{"formula": "Mg7IrPt2", "sg": "P3m1", "xc": "DFT (r2SCAN)", "unscreened Drude plasma energy [eV]": 5.05, "minimum principal-axis bare plasma energy ħω_p,min [eV]": 4.34, "lowest plasmon energy ħω_pl [eV]": 6.79, "−Re(ε)/Im(ε) at a wavelength of 633 nm": 0.69, "total solar absorptance of an opaque surface [%]": 32, "daylight transmission at 10 nm thickness [%]": 26}
{"formula": "Ba6Rh2Au", "sg": "C2/m", "xc": "DFT (r2SCAN)", "unscreened Drude plasma energy [eV]": 1.91, "minimum principal-axis bare plasma energy ħω_p,min [eV]": 1.73, "lowest plasmon energy ħω_pl [eV]": 7.84, "total solar absorptance of an opaque surface [%]": 54, "daylight transmission at 10 nm thickness [%]": 46, "spectral width of the hyperbolic regime [eV]": 0.00}